{"formula": "W on Ga's site with added H near the interface of amorphous Al2O3 on β-Ga2O3(-201)", "case": "2.3 Å from interface 1 on the β-Ga₂O₃ side", "xc": "r²SCAN", "remark": "one site in one model; the passivant doesn't stay bonded at the defect; its depth differs with its charge; not checked against measurements", "ε(+4/+3) − E_VBM(β-Ga₂O₃) [eV]": 1.63, "ε(+3/+2) − E_VBM(β-Ga₂O₃) [eV]": 2.40}
{"formula": "H interstitial in the interfacial region of amorphous SiO₂ on the (2̄01) surface of β-Ga₂O₃", "case": "depth of 1.6 Å in amorphous SiO₂ from interface 2, 1 O neighbor(s) in charge state +1, 1 Ga neighbor(s) in charge state -1", "xc": "r²SCAN", "remark": "one site in one model; a metastable level in HSE06; the H stays a proton, with its electrons on the stack's own atoms; the same calculation in HSE06 missed its lab check", "ε(0/-1) − E_VBM(β-Ga₂O₃) [eV]": 1.09}